Computed values

crystal & space group & theory & result \\
\hline
C$_{2}$H$_{5}$NS & P2$_{1}$/c & r²SCAN+rVV10 & m$_{h}$* (∥ b) 6.8 m₀; effective mass of holes in the a direction 7.4 m₀; out-of-plane hole effective mass (⊥ ab) 24 m₀ \\
Ca2Pd2Si & C2/c & r2SCAN & average Bader charge of Ca 1.37 e; average Bader charge of Pd -1.23 e; average Bader charge of Si -0.27 e \\
Zn$_{5}$Al & Amm2 & r2SCAN & bulk modulus 75 GPa \\
Y$_{2}$RhAuAl$_{4}$ & Amm2 & r2SCAN & plasma energy ħω_p 3.68 eV; r.m.s. Fermi speed 5.14 ×10⁵ m/s; resistivity–mean free path product (ρλ) 20.3 ×10⁻¹⁶ Ω m²; lowest plasma frequency ω$_{p}$ 2.48 eV; max. plasma freq. 4.79 eV; figure of merit ρλ along the optimal transport axis 12.4 ×10⁻¹⁶ Ω m² \\